Computed values

ZnGa2Br8 [C2/m]
functional: r2SCAN+rVV10
electrons per atom (filled shells, Zn 3d): 10
band centre from the valence band top (filled shells, Zn 3d): -5.74 eV
electrons per atom (filled shells, Ga 4s): 1.0
band centre from the valence band top (filled shells, Ga 4s): -7.18 eV
electrons per atom (filled shells, Ga 4p): 1.6
electrons per atom (filled shells, Br 4p): 5.3

Zr₃C₂Bi [P6₃/mmc]
functional: r2SCAN meta-GGA
electrons per atom (filled shells, Zr 4d): 2.9
electrons per atom (filled shells, C 2p): 3.3
band centre from the Fermi level (filled shells, C 2p): -3.38 eV
electrons per atom (filled shells, Bi 6s): 1.7
band centre from the Fermi level (filled shells, Bi 6s): -11.76 eV
electrons per atom (filled shells, Bi 6p): 3.4